DFT results

Mg3Zn3SSe5 (Cm), (010) surface, 12.3 Å film by HSE06@PBE -> computed smallest direct gap 3.038 eV
Bi4Se5S (Pm, monoclinic) by PBE+D3(BJ) -> volume 27.8 Å³ per atom
chalcopyrite AgGaS2 (I-42d) by PBE+D3(BJ) (remark: doubtful: it includes the strain energy of another functional's geometry) -> formation energy -0.58 eV per atom; vs measured: formation enthalpy -302.8 kJ/mol (298 K, EMF)
PtPdS4 (P2/m, monoclinic), isolated sheet, 1L by rev-vdW-DF2 -> computed smallest direct gap 1.231 eV
alpha-quartz SiO2, (0001)-oriented surface, d_slab = 12.7 Å by DFT-PBEsol -> electron affinity 4.60 eV; vs measured: SiO2 (phase not stated): electron affinity 0.9 eV
La2HgCuSb4 (P-4m2, tetragonal) by DFT-PBE -> volume 26.7 Å³ per atom
Ni7Si4 (P-6m2, hexagonal) by rSCAN (remark: doubtful: the average over energy may be far from the value at the Fermi level itself, and can even change the other way) -> density of states within about 0.4 eV of the Fermi level 0.461 states/eV per atom
wurtzite SiGe (P6_3mc, hexagonal) by GFN1-xTB (tight binding) -> shear modulus (Hill average) 38.18 GPa, Young's modulus (Hill average) 98.08 GPa, elastic constant C11 133.5 GPa, elastic constant C12 52.33 GPa, elastic constant C13 39.84 GPa, elastic constant C33 151.7 GPa